ScLuO3 (space group P3m1), +3.6% (0001) biaxial strain
functional: GW (G0W0 from PBE)
remark: doubtful: the result may have an error that comes from the set-up or the analysis
calculated energy band gap: 4.74 eV

Al3As2Sb (space group P3m1), -1.5% biaxial strain in the (11-20) plane
functional: PBE+D3
V/N: 24.7 Å³/atom

Pt3ZnO6 (space group Cmmm)
functional: r2SCAN
unit-cell parameter a: 7.125 Å
b lattice parameter: 9.959 Å
unit-cell parameter c: 3.183 Å
crystal density: 10.98 g/cc
average nearest-neighbor distance: 2.016 Å

InGaSTe (space group Pmn21), +1.5% uniaxial deformation along [100]
functional: PBEsol
unit-cell parameter a: 4.138 Å
b lattice parameter: 10.65 Å
unit-cell parameter c: 4.563 Å
crystal density: 5.686 g/cc
average nearest-neighbor distance: 2.589 Å
shortest Te–neighbor distance in the first coordination shell: 2.664 Å